DFT results

Within HISS, a (110)-oriented surface of MgRhSb in F-43m (d_slab = 13.1 Å) is found to have a density of states within about 0.2 eV of the Fermi level of 0.433 states/eV per atom.
Within BLYP, a (101)-oriented surface of NbV5W4 in P4/mmm (d_slab = 12.0 Å) is found to have a density of states within about 0.2 eV of the Fermi level of 0.964 states/eV per atom.